First-principles data

Compound	Functional	Frequency of the lowest Γ-point optical mode (negative values denote imaginary frequencies) [cm^-1]
beta-tin Si	GGA-PBE	132.4